Calculated properties

Crystal; Case; Functional; Quadrupole coupling eQVzz/h of ²⁷Al [MHz]; Field-gradient asymmetry η; Net spin on the atom (in its Voronoi cell) [electrons]; Net s spin on the atom (in its PAW sphere) [electrons]; Net p spin on the atom (in its PAW sphere) [electrons]; Net d spin on the atom (in its PAW sphere) [electrons]
w-aluminium nitride; complex formed by the nitrogen self-interstitial and an yttrium atom occupying an aluminum lattice site, charge +2, spin 1/2, about C1 symmetry, nucleus: Al with 4 N at 1.83 to 2.00 Å, 2.49 Å from the atom with the most spin; HSE06; 22.6; 0.08; 0.018; 0.002; 0.007; 0.005